Computed values

- 4H-SiC, B–O complex (B_Si–Oᵢ), lowest-energy configuration for each charge state: HSE06 hybrid DFT (remark: not checked against measurements) lowest principal value of the elastic dipole (positive if it expands the crystal) (charge -1, Fermi level at the valence band top) -4.2 eV, middle principal value of the elastic dipole (positive if it expands the crystal) (charge -1, Fermi level at the valence band top) -3.9 eV, highest principal value of the elastic dipole (positive if it expands the crystal) (charge -1, Fermi level at the valence band top) 21.4 eV
- B(NMe2)3 adsorbed on bare Cu(111), undissociated, 1.14 molecules/nm²: r²SCAN+rVV10 net Bader charge on the adsorbate -0.01 e, work function change on adsorption -0.95 eV
- orthorhombic hafnium oxide (HfO₂) (Pca2₁, orthorhombic), C–vacancy complex (CO–VO), charge -1, spin 1/2, on the O site with 3 Hf at a mean 2.10 Å and the O site with 4 Hf at a mean 2.18 Å, about C1 symmetry, nucleus: Hf with 5 O at 2.09 to 2.22 Å and 1 C at 2.10 Å, 3.91 Å from the atom with the most spin: HSE06 hybrid DFT (remark: hardly checked against measurements for such a metal; this charge is never the stable one; the electron may be partly the host's own; the orbital term is left out, and may be large; the isotropic part lacks core polarization) principal ¹⁷⁷Hf hyperfine value (smallest in size) 15.5 MHz, principal ¹⁷⁷Hf hyperfine value (middle in size) 18.1 MHz, principal ¹⁷⁷Hf hyperfine value (largest in size) 33.3 MHz
- gas-phase reaction SbH2Br → SbH2 + Br: a collision-limit estimate on ωB97M-V//PBE0-D3(BJ) (remark: not checked against measurements) log10 of an upper bound on the high-pressure rate constant in s⁻¹ (200 °C) -12.2, log10 of an upper bound on the high-pressure rate constant in s⁻¹ (300 °C) -7.3, log10 of an upper bound on the high-pressure rate constant in s⁻¹ (400 °C) -3.9
- Ir on Ta's site in amorphous TaB2, mean over sites: r2SCAN meta-GGA (remark: not checked against measurements; a learned potential made the glass) substitution energy (against bulk Ir and bulk Ta) 1.62 eV
- alpha-Al₂O₃ (R3̄c, rhombohedral), F dopant on an O site (FO), charge 0, spin 1/2, about C2 symmetry, nucleus: Al with 6 O at 1.82 to 1.99 Å, 2.76 Å from the atom with the most spin, mean of 2 alike: HSE06 hybrid DFT (remark: this charge is never the stable one; the isotropic part lacks core polarization) principal ²⁷Al hyperfine value (smallest in size) 35.3 MHz, principal ²⁷Al hyperfine value (middle in size) 35.7 MHz, principal ²⁷Al hyperfine value (largest in size) 39.7 MHz
- α-quartz SiO₂ (P3₂21, trigonal), C interstitial (Cᵢ), q = -2, point group C1: HSE06 at r²SCAN's lattice bond length C-O (at the defect) 1.439 Å
- gaseous IrF2Cl, name: chlorodifluoroiridium: ωB97M-V//ωB97X-D3(BJ) (remark: a ground state's spin is unsure) change in the cation's energy on relaxing from the neutral's geometry -0.13 eV, change in the anion's energy on relaxing from the neutral's geometry -0.37 eV
- Al₀.₆₇Sc₀.₃₃N:Mg (rock salt, 12.5 cation% Mg, 4.17% of N sites vacant for charge compensation), zero pressure, one Al₂₆Sc₁₆Mg₆N₄₆ SQS: DFT (PBEsol) (remark: the same calculation in r2SCAN+rVV10 missed its lab check) energy relative to the wurtzite phase -48.8 meV per formula unit
- O-deficient monoclinic HfO₂ (P21/c) with 1.56% of O sites vacant and uncompensated, constrained to polar-phase (111) (ε_biaxial = -2%), own most stable orientation, Hf₃₂O₆₃ per cell: HSE06 on r²SCAN+rVV10 geometries (remark: not checked against measurements; the monoclinic phase is strongly distorted) theoretical band gap (counting any defect levels) 2.86 eV
- rutile MgF₂, Sb dopant on a Mg site (SbMg): HSE06 hybrid DFT emission width at 300 K (hole capture at charge 0) 0.85 eV
- hydroxylated anatase TiO2(001), with 4.7 terminal OH per nm², reaction O-Ti(NMe2)3* + H2O → O-Ti(NMe2)2(OH)* + HNMe2 (co-reactant's ligand exchange; following O-H* + Ti(NMe2)4 → O-Ti(NMe2)3* + HNMe2; the grafted Ti is bonded to one O of the surface), 1.28 nm² cell: RPBE//r²SCAN+rVV10 (remark: r2SCAN+rVV10 missed its lab check on barriers; a barrierless path may exist; a higher saddle may lie on the way; a lower path may exist) activation barrier (from the adsorbed state) 1.16 eV, transition-state energy (relative to the separated reactants) 0.88 eV, reverse barrier (from the adsorbed products) 0.82 eV